BaAgSn2S4 (space group Cmcm) | r2SCAN+rVV10 | imaginary dielectric function ε_2 (interband only) at 0.5 eV 3.1 | imaginary dielectric function ε_2 (interband only) at 0.75 eV 5.3 | imaginary dielectric function ε_2 (interband only) at 1 eV 3.6 | imaginary dielectric function ε_2 (interband only) at 1.25 eV 3.8 | imaginary dielectric function ε_2 (interband only) at 1.5 eV 2.8 | imaginary dielectric function ε_2 (interband only) at 2 eV 4.1